Simulation summary

Within r2SCAN, Ba2CaS3(100) (space group Immm, orthorhombic) (4.3 Å slab) is found to have an ionization energy of 4.25 eV.
Within vdW-DF, the (100) surface of MgRh2Ni (space group I-4m2) (3.7 Å film) (remark: doubtful: it includes the strain energy of another functional's geometry) is found to have an E_surf of 1.61 J m⁻².
Bi_Te (next to 1 Al) in AlLaTe2 (space group Pm, monoclinic) (1 in every 12 substituted) was studied in r2SCAN, where its energy of substitution equals 1.91 eV.
The (100) surface of Lu2Au2In (space group P4/mbm) (7.7 Å film) was studied in rMS-RPBEl (remark: doubtful: it includes the strain energy of another functional's geometry), where its E_surf equals 1.32 J m⁻².